clean Ru(0001), isopropoxodimethylaluminium adsorbed on a full inhibitor layer of acetic acid (bound by AcOH → C2H3O2* + ½ H2; 7.6 per nm²), supercell area 1.57 nm², p_gas = 10 Pa | transition-state theory on rev-vdW-DF2//r²SCAN+rVV10 (remark: not checked against measurements; the inhibitors move aside, over an unknown barrier; with estimated vibrations) | log10 θeq of the intact molecule at 250 °C, neglecting reactions: -7.3
interstitial H2O (molecular or as 2 OH) in a-In-Ga-Zn-O with In:Ga:Zn = 5:1:3, at a site beside a void where it rests at charge 0 as two hydroxyls, with O bonded to Zn at 1.93 Å, In at 2.14 Å, and O bonded to In at 2.18 Å, Zn at 2.22 Å, In at 2.25 Å | HISS (remark: a learned potential made the glass; not checked against measurements, and a related check on crystals missed; one site in one model) | energy of the dissociated state (two OH groups) relative to the molecular state: -0.44 eV
amorphous InGaZnO4, H atom (neighbours Zn at 1.72 Å (which has 3 O), Zn at 1.81 Å (4 O); nearest O at 2.46 and 2.49 Å; H at 2.21 Å) with the most spin in its sphere at an O vacancy holding two H (charge +1; as two H on metals; the missing O was bonded to 1 Ga and 3 Zn; nearest metals Zn at 1.8 Å, Zn at 1.9 Å, Zn at 2.6 Å, Ga at 3.1 Å and In at 3.4 Å) | HSE06 on r²SCAN geometries (remark: a learned potential made the glass; the structure isn't a minimum in HSE06; this form is never the stable one in HSE06) | Fermi contact term of the ¹H hyperfine interaction: 824 MHz | ¹H hyperfine interaction along the principal axis of weakest coupling: 822 MHz | principal value of A(¹H) with the second-largest magnitude: 824 MHz | A_max(¹H) (hyperfine principal value of largest magnitude): 825 MHz
hydroxylated monoclinic ZrO2(001) surface (7.5 bridging OH/nm²), surface Zr atom (bonded to 7 O; 1.5 Å below the surface's top heavy atom; one of 4 alike) | PBEsol ΔSCF on r²SCAN+rVV10 geometries (remark: its lab check passed, but had no case like this; its calibration, in a metal, may not carry over; less sure for a transition metal in a compound) | zirconium 3d5/2 ionisation energy referred to the vacuum level and calibrated against one measured line: 186.38 eV
gaseous PCl2(NHMe), name: dichloro(methylamino)phosphine | ωB97M-V without VV10//ωB97X-D3(BJ) | μ: 3.02 D
In-Ga-Zn oxide (amorphous, 3:1:2 metal atomic ratio), O atom (bonded to 2 In and 1 Ga; 2.81 Å from the defect) at an O vacancy holding two H (charge 0; as two H on metals; the missing O was bonded to 4 In; nearest metals In at 1.9 Å, In at 2.2 Å, In at 2.4 Å, In at 2.4 Å and Ga at 3.4 Å) | r2SCAN (remark: such values missed their lab check; a learned potential made the glass) | C_Q (e²qQ/h) of ¹⁷O: 4.92 MHz | quadrupolar asymmetry: 0.56
amorphous In-Ga-Zn oxide (In:Ga:Zn = 1:1:4), O atom (bonded to 2 In and 2 Zn; 3.22 Å from the defect) at an O vacancy holding one H (charge -1; as H on metal; the missing O was bonded to 1 Ga and 2 Zn; nearest metals Zn at 1.6 Å, Zn at 1.7 Å, Zn at 2.1 Å, Zn at 2.2 Å and Zn at 3.3 Å) | HSE06 on r²SCAN geometries (remark: such values missed their lab check; a learned potential made the glass; it may ionize in a larger cell; metals trap two of the electrons, and in HSE06 such forms are almost never as stable as charge +1; includes a lasting rearrangement of the glass) | C_Q (e²qQ/h) of ¹⁷O: -3.34 MHz
bare (100) surface of TiN, ordered monolayer of the phosphonic acid C6H7O3P (R-PO(OH)2 → RPO3* + H2, R = phenyl), 3.74 molecules/nm², 1 per cell | BEEF-vdW on rev-vdW-DF2 geometries (remark: not checked against measurements) | reaction energy per molecule relative to the uncoated surface and gas-phase molecules (negative = favorable): -2.58 eV | bare-surface work function Φ0: 3.15 eV